Simulation summary

| formula | symmetry | case | functional | E_form [eV atom⁻¹] |
|---|---|---|---|---|
| Mo5SiP2 | Fmmm | no spin | DFT (r2SCAN) | -0.36 |